Calculated properties

RPBE//rev-vdW-DF2 run on reaction Ru(PhEt)(chd)* + O* → Ru(cyclo[C(CHCH3)CHCHCHCHCH])(chd)* + OH* on Ru(0001) precovered with 7.5 O per nm², 1.59 nm² cell, PhEt: ethylbenzene, chd: 1,3-cyclohexadiene finished: barrier height from the separately adsorbed reactants = 0.56 eV
rev-vdW-DF2//r2SCAN+rVV10 run on a-TiO2 with a surface OH coverage of 4.1 per nm², reaction BuPO3H2* → BuPO3H2 at a full inhibitor layer of butylphosphonic acid (bound by BuPO3H2 + OH* → PC4H10O3* + H2O; 3.4 per nm²), 1.46 nm² supercell (remark: r2SCAN+rVV10 missed its lab check on layers' densities and losses; from a constrained structure, not a true saddle; one patch of a glass that a learned potential made) finished: activation energy = 0.04 eV
optB88-vdW//rev-vdW-DF2 run on N2_ad → 2 N_ad on W(110) (remark: the same calculation in rev-vdW-DF2 missed its lab check) finished: intrinsic activation energy of the surface step, from the adsorbed reactant = 0.29 eV, apparent activation barrier, referenced to the gas-phase reactant = -1.26 eV
r2SCAN on r2SCAN+rVV10 geometries run on O-terminated TiN(111) (1 ML of O on the sites of the next N layer, with H on one third of the O atoms), C atom (in C5H9N2, which has no bond to the surface; bonded to H, C and N; one of 2 alike) of reacted 1,3-dimethylimidazol-2-ylidene (turned into C5H9N2 (with H from the slab, with no bond to the surface)), adsorbed at an areal density of 1.08/nm² (remark: an idealized termination; other products may be lower; the hole is probably overscreened in this small cell; a charge-transfer final state, so the main line may lie higher) finished: Bader charge on C in the core-hole state, including the charge of the hole = -0.80 e, adsorbate's uptake of Bader electrons in response to core ionisation (overstates the charge transfer) = 0.93
r2SCAN ΔSCF on HSE06 geometries run on amorphous Al2O3 on amorphous InGaZn4O7, added N atom (bonded to 1 H at 1.02 Å and 3 Zn at 1.94 to 2.03 Å; 2.0 Å into the amorphous InGaZn4O7 from the interface) at N on O's site with added H (charge 0; 1.7 Å into the amorphous InGaZn4O7 from the interface) in a stack (remark: atoms' shifts narrowly missed their lab check; one small model of the interface; a lower structure may be missing) finished: binding energy (BE) of nitrogen 1s electrons referred to the top of the valence band of amorphous InGaZn4O7, calibrated using one measured line = 395.68 eV
LDA on PBEsol geometries run on Mo2N (space group I4_1/amd), random vacancies on the N sublattice, concentration 19% on the nitrogen sublattice, 6.2 per 100 sites overall (remark: the perfect host distorts too; even the perfect host changes shape in PBEsol, so it may not keep this structure) finished: Fermi-level DOS per atom = 0.56 states/(eV atom)
ωB97X-D3(BJ) run on gaseous SnCl2(OiPr)⁺, singlet, cation of: dichloro(isopropoxo)tin (remark: the ion is at best metastable) finished: Hirshfeld charge on Sn = 0.89 e, q_Hirshfeld per Cl atom = 0.01 e, isopropoxide ligand charge (Hirshfeld) = 0.09 e
PBEsol run on Cl at the asymmetric 31° grain boundary (-5 -3 4)/(-3 2 1) in θ-CuAl2, most stable arrangement found, 3.63 solute atoms per nm² (remark: not checked against measurements; the solute changed the boundary's structure) finished: mean segregation energy per solute atom (segregated state minus most stable site in bulk CuAl2) = -1.72 eV
transition-state theory on rev-vdW-DF2//r2SCAN+rVV10 run on bare Mo(110), reaction MoCp2H2 → C10H11Mo* + H* (by C-H scission; MoCp2H2 = bis(cyclopentadienyl)dihydridomolybdenum) at a full inhibitor layer of butanethiol (bound by BuSH → C4H9S* + ½ H2; 5.9 per nm²), less one molecule per cell,, 1.54 nm² cell, gas at 10 Pa (remark: not checked against measurements; assumes that the H is carried off; from a constrained structure, not a true saddle; the inhibitors move aside, over an unknown barrier; the top may be a constrained point on the way into the layer; with estimated vibrations) finished: log10 of the site-normalised net rate (s⁻¹) at 150 °C, parallel reactions not considered = -12.1, log10 of the site-normalised net rate (s⁻¹) at 250 °C, parallel reactions not considered = -10.0, log10 of the site-normalised net rate (s⁻¹) at 350 °C, parallel reactions not considered = -8.5
rev-vdW-DF2 run on Rh(CH3C(CH2)CH3)(CO)2 adsorbed on Al/Rh-terminated RhAl(110) finished: closest Rh(ads)–Al(surf) contact = 2.42 Å, shortest Rh(adsorbate)–Rh(surface) bond length = 2.81 Å, closest C(ads)–Rh(surf) contact = 2.05 Å, maximum Rh-C bond length within the adsorbate = 2.50 Å, longest carbon-carbon bond length in the adsorbate = 1.50 Å, C–O bond length in the adsorbate = 1.18 Å
a collision-limit estimate on CCSD(T)//PBE0-D3(BJ) run on gas-phase reaction Zr(CH2SiMe3)(NMe2)3 → Zr(NMe2)3 + CH2SiMe3 (remark: not checked against measurements) finished: log10 of the upper limit to the high-pressure-limit rate constant (s⁻¹) at 200 °C = -15.2, log10 of the upper limit to the high-pressure-limit rate constant (s⁻¹) at 300 °C = -8.9, log10 of the upper limit to the high-pressure-limit rate constant (s⁻¹) at 400 °C = -4.5
r2SCAN-D4//ωB97X-D3(BJ) run on gaseous TiCpCl, name: chloro(cyclopentadienyl)titanium (remark: not checked against measurements; a ground state's spin is unsure) finished: AEA = 0.73 eV, anion vertical detachment energy = 0.78 eV
CCSD(T)//ωB97X-D3(BJ) run on the gas-phase dissociative ionization e⁻ + GeF2Cl → GeF2⁺ + Cl + 2 e⁻ (remark: not checked against measurements) finished: thermochemical onset at 0 K = 13.16 eV
PBEsol run on HfO2:Ga,Nb (12.5 and 12.5 cat%, respectively) in the monoclinic P21/c phase, zero external stress, random alloy modelled by one Hf24Ga4Nb4O64 SQS (remark: not checked against measurements) finished: one third of the trace of the optical dielectric tensor = 5.20
r2SCAN + T-matrix and Boltzmann transport run on Si-I, substitutional Y impurity (Y_Si), 1×10²⁰ cm⁻³ defects in the -1 charge state, Y displaced from the lattice site on relaxation, without phonon–carrier scattering (remark: this method missed its lab check on dopants that give free carriers; rough, as an atom is too loosely held to be harmonic) finished: lattice contribution to the thermal conductivity at 200 K = 47.5 W/m·K, lattice contribution to the thermal conductivity at 400 K = 33.4 W/m·K, lattice contribution to the thermal conductivity at 600 K = 26.5 W/m·K
RPBE//r2SCAN+rVV10 run on InP(001)-(2×2):H, reaction Si2H6(g) + H* → SiH3* + SiH4(g) (exchange with a surface group; the molecule's Si atom bonds to the surface group's H atom, and the rest of the molecule stays on the surface) at a surface P atom, one H on each dimer, 1.39 nm² cell (remark: not checked against measurements) finished: reaction barrier with respect to the adsorbed initial state = 1.62 eV, TS energy relative to isolated reactants = 1.89 eV, reverse activation barrier Ea,r with respect to the adsorbed products = 1.70 eV, overall barrier Eb (biggest climb from any state to a downstream state, up to and including desorption) = 1.89 eV
r2SCAN+rVV10 run on amorphous Si3N4 with surface densities of 4.3 NH2 and 4.3 NH per nm², reaction N-H* + MoO2Cl2 → N-MoO2Cl* + HCl at a full inhibitor layer of benzenethiol (bound by PhSH + NH2* → C6H5S* + NH3; 3.4 per nm²), 1.16 nm² supercell (remark: one patch of a glass that a learned potential made; the slab has a lower form) finished: qB(reacting N, TS) from Bader charge analysis = -2.00 e, qB(reacting H, TS) from Bader charge analysis = 0.41 e, qB(reacting Mo, TS) from Bader charge analysis = 2.49 e, qB(reacting Cl, TS) from Bader charge analysis = -0.52 e
rev-vdW-DF2 run on the reaction AlH(iPr-amd)* → Al(iPr-amd)* + H* on Al/Ni-terminated NiAl(110), iPr-amd: N,N'-diisopropylacetamidinate finished: r(Al···H) of the scissile bond in the transition structure = 2.57 Å, magnitude of the imaginary frequency at the transition state in the rigid-slab approximation = 259 cm^-1, net Bader charge on the adsorbate in the activated complex = 0.61 e, ΔE_ZPE‡ for the forward reaction = -0.05 eV
ωB97X-D3(BJ) run on gaseous SiF2⁺, doublet, cation of: silicon difluoride finished: Si(center)–F(ligand) distance = 1.538 Å, F–Si–F angle = 120 deg
HISS run on complex of one oxygen vacancy and 2 fluorine atoms near the a-SiO2/a-InGaZnO4 interface, a-InGaZnO4 side of interface 2, d = 0.7 Å (remark: one site in one model; a lower structure may be missing; not checked against measurements) finished: defect passivation energy, F2 molecule reference, mid-gap Fermi level of amorphous InGaZnO4 (negative = energy released) = -5.22 eV, energy of the passivation reaction with 2 HF that releases H2 (negative = exothermic), EF at midgap of amorphous InGaZnO4 = 0.86 eV
r2SCAN+rVV10 run on Pca2_1 HfO2 (100) slab in vacuum (6 cation layers), bare 2×1 slab, polar axis along c (remark: this method missed its lab check) finished: percentage change from bulk in the separation of cation layers 1 and 2 (labelled from the surface inwards, mean of upper and lower faces) = 1.4 %, percentage change from bulk in the separation of cation layers 2 and 3 (labelled from the surface inwards, mean of upper and lower faces) = 1.0 %, percentage change from bulk in the separation of cation layers 3 and 4 (labelled from the surface inwards, mean of upper and lower faces) = 0.6 %
ωB97M-V/SMD//B3LYP-D4 run on splitting of GeH3-OH at its Ge-O bond by HF with water as the solvent, associative attack at 1 molar etchant, with 3 more water molecules included explicitly (remark: this method missed its lab check) finished: contribution of the gas-phase electronic energy to Δ‡G at T = 25 °C = 45.3 kJ mol⁻¹, continuum solvation contribution to the Gibbs energy of activation at 25 °C = -30.2 kJ mol⁻¹, zero-point correction to the Gibbs free energy barrier at 25 °C = 5.9 kJ mol⁻¹, thermal enthalpy contribution to the Gibbs free energy of activation at 25 °C = -0.5 kJ mol⁻¹, entropic contribution (−TΔS‡) to the Gibbs free energy of activation at 25 °C = 45.2 kJ mol⁻¹
r2SCAN+rVV10 run on amorphous SiO2 bearing 4.1 Si-CH3 per nm², with adsorbed HfF4, molecularly adsorbed at 0.69 per nm² (remark: one small patch, and a learned potential made the glass) finished: surface deformation energy = 0.27 eV, adsorbate preparation energy = 0.75 eV, ΔE_int of the deformed adsorbate and slab = -2.03 eV, nonlocal dispersion contribution to the adsorption energy = -0.31 eV, adsorption ΔZPE = 0.02 eV, maximum adsorbate vibrational wavenumber (harmonic approximation) = 657 cm^-1
r2SCAN + T-matrix and Boltzmann transport run on wurtzite GaN (space group P63mc), O on N's site, charge +1, no free-carrier scattering, 1e20 defects/cm³, averaged over directions (remark: this method missed its lab check on dopants that give free carriers; the defect's scattering is probably a little low) finished: lattice thermal conductivity κL at 300 K including only the force-constant perturbation of the defect = 197 W/m·K
r2SCAN+rVV10 run on a free-standing (011) film of 8 cation layers cut from monoclinic (P21/c) ZrO2, with 1 × (O replaced by 2 Cl) on each face per 38 Å² cell (remark: not checked against measurements) finished: cation Bader charge averaged over cation layer 1 on both sides (layer 1 = outermost) = 2.61 e, cation Bader charge averaged over cation layer 2 on both sides (layer 1 = outermost) = 2.66 e, cation Bader charge averaged over cation layer 3 on both sides (layer 1 = outermost) = 2.68 e, cation Bader charge averaged over cation layer 4 on both sides (layer 1 = outermost) = 2.67 e
LAK with a full core hole on r2SCAN geometries run on amorphous InGaZnO4 of low density (5.53 g/cm³), O atom (neighbours Ga at 1.89 Å (which has 5 O), Zn at 1.93 Å (4 O), Zn at 1.95 Å (4 O), Zn at 2.20 Å (5 O)), defect-free, quenched sample 3, 1 eV broadening, energy scale calibrated to ZnO's measured peak (remark: not checked against measurements; a learned potential made the glass) finished: O K-edge σ_abs at peak 1 of 3 = 1.52 Mb, cross section at the 2nd of 3 maxima in the O K-edge NEXAFS = 0.62 Mb, O K-edge NEXAFS cross section at the 3rd of 3 maxima = 0.55 Mb
ωB97M-V/C-PCM//B3LYP-D4 run on OH⁻-mediated Si–O bond breaking with N(CH3)4⁺ participation in the SiO2 model compound Si(OH)2F-OSi(OH)3 in water, associative mechanism, 3 additional explicit waters, preformed etchant complex at 1 mol/L (remark: this method missed its lab check) finished: effective activation Gibbs energy at 25 °C (maximum rise above the lowest preceding minimum, reactants included) = 47.9 kJ mol⁻¹, log10 of the per-bond transition state theory rate in s⁻¹ at 25 °C with 1 M preformed etchant complex = 4.4
harmonic transition-state theory on optB88-vdW//rev-vdW-DF2 run on reaction Pt(MeCp)(CH3)2* → Pt(CH3)2* + (MeCp)* on Si-terminated PtSi(011) (axes b < a < c) (remark: the same calculation in rev-vdW-DF2 missed its lab check on barriers; the barrier may be far too high, as the path may not begin at the reactant's lowest pose) finished: log10(kf/s⁻¹) at 200 °C = 6.4, log10(kf/s⁻¹) at 300 °C = 7.5, log10(kf/s⁻¹) at 400 °C = 8.4
r2SCAN + Boltzmann transport with electron-phonon scattering run on CsCl-type CdSr (remark: this method missed its lab check) finished: intrinsic (phonon-limited) resistivity ρ at 295 K = 19.1 uOhm cm, carrier mean free path of the electrons at 295 K, as the ρλ product over the electron-phonon resistivity = 7.26 nm
PBE0-D3(BJ)/SMD//B3LYP-D4 run on the aqueous oxidation of the Ge-Ge bond of Ge(GeH3)F2-GeH3 (a cluster model of germanium) by peracetic acid, 3 further explicit waters, etchant at 1 mol/L, multistep oxidation (remark: this method missed its lab check; the change with temperature is unreliable; ωB97M-V's barriers for Ge and SiGe are far above those from measured etch rates) finished: log10 of the pseudo-first-order Eyring rate constant per bond in s⁻¹ at 80 °C and 1 mol/L etchant = -2.9
rev-vdW-DF2 run on c-[CCHCHCHCHCH]* → CHCHCHCHCHC* on Ni(111) finished: C–C distance at the transition state (breaking bond) = 1.98 Å, magnitude of the imaginary frequency at the transition state in the rigid-slab approximation = 383 cm^-1, net Bader charge on the adsorbate in the activated complex = -0.70 e, ΔE_ZPE‡ for the forward reaction = -0.07 eV
r2SCAN with spin–orbit coupling + Boltzmann transport with a constant mean free path run on MoPt2-type Pt2W, r2SCAN-relaxed structure, a < b < c (remark: the same calculation in r2SCAN missed its lab check; so anisotropic that a polycrystal's value can lie far from the mean) finished: low-field Hall coefficient R0 for H ∥ a at T = 295 K = 2.68 ×10⁻¹⁰ m³/C, ordinary RH (B ∥ b, B → 0, 295 K) = 0.248 ×10⁻¹⁰ m³/C, low-field ordinary Hall coefficient RH at 295 K for B ∥ c = 1.70 ×10⁻¹⁰ m³/C, low-field ordinary Hall constant at 295 K, averaged over field directions (positive if hole-like) = 1.54 ×10⁻¹⁰ m³/C